Simulation summary

Experiment gives Bi (R-3m) a smallest direct gap of 0.01 eV (semimetal, gap at L point, approximate).
Task: estimate the GGA-PBEsol result for rhombohedral bismuth.
Answer: calculated E_gap 0.00 eV

Task: estimate the HISS result for B_C (site 4 of 6) in V3NbTa4C8 (space group Pmm2) (1 of 16 replaced) (remark: doubtful: the cell isn't fully relaxed).
Answer: density of states within about 0.4 eV of the Fermi energy 0.248 states/eV per atom

Task: estimate the SOGGA result for Cl_O in AuNi3O (space group Pm-3m) (1 of 7 replaced) (remark: doubtful: it includes the strain energy of another functional's geometry).
Answer: energy of substitution 2.73 eV

Q: What does HSE give for a sheet of Ga2TeS?
A: The E_vac − E_VBM is 6.02 eV.